Formula & Space group & Case & Theory & Remark & Formation energy E_f [eV] \\
\hline
SrNi6P2 & P4/mmm & neutral Ni-on-P antisite, 36-atom cell, from the pure elements & SevenNet-0 (machine-learned potential) & - & 2.64 \\
HfPd14Ag & P4/mmm & neutral Pd vacancy (site 2 of 5), 32-atom cell, from the pure elements & DFT-r2SCAN & - & 1.09 \\
trigonal Hf1 P2 Sb2 Zr3 & P3m1, No. 156 & neutral Hf-on-Sb antisite (next to 3 Hf and 3 Zr), 32-atom supercell, referenced to the pure elements & MACE-MPA-0 (machine-learned potential) & - & 3.80 \\
orthorhombic Ga3 In1 Se4 & Pmm2, No. 25 & neutral Se vacancy (site 1 of 4), 32-atom supercell, referenced to the pure elements & PET-OMAD-S (machine-learned potential) & doubtful: it includes the strain energy of another functional's geometry & 3.04 \\